We ran ωB97M(2)//PBE0-D3(BJ) on the gas-phase reaction TiCp(OMe)3 → TiCp(OMe)2 + OMe (remark: not checked against measurements) and found that its bond dissociation energy at 298 K (as an enthalpy) is 353.2 kJ/mol.

When the gas-phase reaction P(NHMe)3 → P(NHMe)2 + NHMe is calculated with r²SCAN-D4//PBE0-D3(BJ) (remark: not checked against measurements), the bond dissociation energy at 298 K (as an enthalpy) is 291.8 kJ/mol.

When the gas-phase reaction Ru(CO)4(N2) → Ru(CO)3(N2) + CO is calculated with ωB97M-V//PBE0-D3(BJ) (remark: this method missed its lab check), the bond dissociation energy at 298 K (as an enthalpy) is 108.1 kJ/mol, the free energy change ΔG for the reaction at 298 K, 1 bar is 60 kJ/mol, the free energy change ΔG for the reaction at 500 K, 1 bar is 26 kJ/mol and the free energy change ΔG for the reaction at 700 K, 1 bar is -7 kJ/mol.

When the gas-phase reaction Si(NMe2)3(SH) → Si(NMe2)3 + SH is calculated with PBE0-D3(BJ) (remark: not checked against measurements), the bond dissociation energy at 298 K (as an enthalpy) is 390.0 kJ/mol and the ΔS of reaction at T = 298 K and p = 1 bar is 170 J/(mol K).